Computed values

| formula | space group | system | theory | remark | result |
|---|---|---|---|---|---|
| additional Mn atom in carbon-doped oxide (SiCOH) with one methyl per Si atom | - | charge +1, Fermi level at the gap centre, ⟨lowest-energy site⟩ averaged over the simulation cells | HSE06 on r²SCAN geometries | not checked against measurements; the glass is a bond-switching model | E_sol (ref. free Mn atom) -0.56 eV |
| splitting of the Si–Si bond of the SiGe model cluster SiF3-Si(SiH3)(GeH3)2 on reaction with the F⁻ anion under aqueous conditions | - | 3 extra explicit H2O, [etchant] = 1 M, associative pathway | r²SCAN-D4/SMD//B3LYP-D4 | this method missed its lab check; no saddle was found, so a constrained structure stands in for it | Gibbs free energy of the first transition state (Si-F bond formation) relative to the separated reactants at 25 °C 28.0 kJ/mol |
| transition state of the gas-phase protolysis RhCp(CO)2 + PH3 → Rh(PH2)(CO)2 + CpH | - | reaction path with 2S+1 = 1 | ωB97X-D3(BJ) | - | incipient H–C bond distance 1.36 Å; MBO of the forming H–C bond 0.46 |
| wurtzite GaN | P63mc | As on N's site next to interstitial Ga, in its lowest form at each charge | HSE06 | not checked against measurements | relaxation volume ΔV_rel of the +3 charge state, Fermi energy at the valence band edge 31.7 Å³; relaxation volume in charge state +3 with the Fermi level at the conduction band minimum 50.0 Å³; strain derivative of the defect formation energy, dE_f/dε, for biaxial tension in the (001) plane, q = +3, EF at the VBM -655 meV/%; strain derivative of the defect formation energy for uniaxial stress along [100] (tensile strain positive), charge state +3, EF at the VBM, minimum over defect orientations -235 meV/%; formation energy change per unit tensile strain under [100] uniaxial stress, highest value over orientations, q = +3, EF at the valence band maximum -216 meV/% |
| gas-phase reaction Al(CH3)I2 → AlI + CH3I | - | - | transition-state theory on ωB97M-V//PBE0-D3(BJ) with Lindemann falloff | this method missed its lab check on main-group rates; the program warned about an electronic state | log10 of the first-order rate constant in s⁻¹ at 300 °C under 100 Pa of N2 -21.9 |
| vanadium adatom on zinc (0001) | - | - | RPBE | the same calculation in r2SCAN+rVV10 missed its lab check on barriers | adatom migration barrier for hopping in the most favorable direction 0.378 eV |
| VSi2 | P6_222, hexagonal | C40 crystal, stretched in the [0001] direction, cell otherwise free to relax | GGA-PBEsol | not checked against measurements | nominal tensile strain at the stress maximum 20 % |
| excess oxygen atom in a-Ni50Zr50 | - | mean across supercells, quantum tunneling not included | r²SCAN + harmonic transition-state theory | not checked against measurements; a site's energy may be too low, if the glass itself settled; a most stable site has a host atom moved to another place, and a lower one may have been missed; for H in metallic glasses such barriers are mostly above the measured ones; a learned potential made the glass; may be off by several orders of magnitude | log10 of the diffusion coefficient in m²/s at 25 °C -36.2; log10 of the diffusion coefficient in m²/s at 100 °C -30.3; log10 of the diffusion coefficient in m²/s at 400 °C -19.7 |